## CaCdZn₂Te₄(001) surface (I4̄2m, tetragonal)
r2SCAN+rVV10 results
specific surface energy: 0.44 J m⁻²

## Na₂ZnSi₂O₆(010) surface (Fdd2, orthorhombic)
DFT (r2SCAN) results
specific surface energy: 1.24 J m⁻²